Task: estimate the DFT-PBEsol result for trigonal NbZr2C3 [P-3m1].
Answer: mean linear thermal expansion at 300 K in the full quasi-harmonic approximation by PBEsol 5.9 10⁻⁶/K and share of the other modes' expansion at 300 K that stiffening modes cancel, by PBEsol 0.0 %

Task: estimate the DFT-PBEsol result for hexagonal PdPrP [P6_3/mmc].
Answer: mean linear thermal expansion at 300 K in the full quasi-harmonic approximation by PBEsol 10.2 10⁻⁶/K

Task: estimate the DFT-PBEsol result for tetragonal NdSbTe [P4/nmm].
Answer: mean linear thermal expansion at 300 K in the full quasi-harmonic approximation by PBEsol 12.8 10⁻⁶/K, share of the positive part of the expansion at 300 K that modes with a negative Grüneisen parameter cancel, by PBEsol 0.0 % and mismatch with 8 × 10⁻⁶/K of the mean linear thermal expansion from 300 to 1000 K by PBEsol 4.2 10⁻⁶/K

Q: What does DFT-PBEsol give for tetragonal BiPb2Tl [P4/mmm]?
A: The mean linear thermal expansion at 300 K in the full quasi-harmonic approximation by PBEsol is 35.5 10⁻⁶/K and the share of the other modes' expansion at 300 K that stiffening modes cancel, by PBEsol is 0.0 %.

Task: estimate the PBEsol, fully quasi-harmonic result for cubic CdHo [Pm-3m].
Answer: mean linear thermal expansion at 300 K in the full quasi-harmonic approximation by PBEsol 12.2 10⁻⁶/K

Task: estimate the PBEsol, fully quasi-harmonic result for ZnHf(BO3)2 [R-3].
Answer: mean linear thermal expansion at 300 K in the full quasi-harmonic approximation by PBEsol 7.4 10⁻⁶/K

Q: What does DFT-PBEsol give for NdS [Fm-3m]?
A: The mean linear thermal expansion at 300 K in the full quasi-harmonic approximation by PBEsol is 10.8 10⁻⁶/K and the share of the other modes' expansion at 300 K that stiffening modes cancel, by PBEsol is 0.0 %.
As measured, NdS (Fm-3m) has a linear thermal expansion coefficient of 15.35 10⁻⁶/K (300 to 1350 K, dilatometry).

Task: estimate the PBEsol, fully quasi-harmonic result for Zr2PN [P63/mmc].
Answer: mean linear thermal expansion at 300 K in the full quasi-harmonic approximation by PBEsol 6.7 10⁻⁶/K